With DFT (r2SCAN), we obtain for CaYCu2 in Fm-3m, cubic a ΔHf of -0.09 eV/atom.